Calculated properties

## trigonal Ti$_6$N [P$\bar{3}$1m, No. 162]
r2SCAN results
density ρ: 4.65 g/cm3
energy relative to competing phases: 22 meV/atom
E$_{coh}$: 5.30 eV/atom
Fermi-level density of states: 0.75 per eV per atom

## orthorhombic WMoB$_2$ [Amm2, No. 38]
r2SCAN, harmonic results
min. optical phonon freq. at Γ (DFT-r2SCAN, neg. if imag.): 184 cm^-1
max. phonon frequency at q = 0 (r2SCAN, without NAC): 685 cm^-1
lowest phonon frequency at cell-doubling wave vectors from r2SCAN (negative values denote imaginary modes): 124 cm^-1
phonon ω$_{min}$ (r2SCAN, negative if imaginary, else 0): 0 cm^-1
highest lattice vibrational frequency from the r2SCAN meta-GGA: 720 cm^-1
first moment of the normalized r2SCAN phonon density of states: 378 cm^-1

## Bi2Te2Se [R-3m]
AMSET without the carriers' screening of phonons (r2SCAN's bands fitted to HSE06's, with spin-orbit coupling) results
AMSET-predicted Seebeck coefficient α at 600 K for 10¹⁹ cm⁻³ electron doping: -313 uV/K
1/τ$_{POP}$ (electrons, pure crystal, 600 K): 88.6 per ps
relative contribution of polar optical phonons to electron scattering in the pure crystal at 600 K: 77 %
electrical conductivity σ calculated with AMSET for 10¹⁹ cm⁻³ electron doping at 600 K: 110 S/cm

## AgCdGaTe3 [Cc]
r2SCAN results
electronic dielectric permittivity ε$_{el}$ (r2SCAN meta-GGA): 9.24